DFT results

formula; space group; case; functional; absorption coefficient at 270 nm on HSE06's bands [per μm]; electronic permittivity by independent particles on HSE06's bands
Cu6TaNbTe8 (copper tantalum niobium telluride); P-4m2; wavelength: 270; HSE06 with independent particles; 84.47; 8.91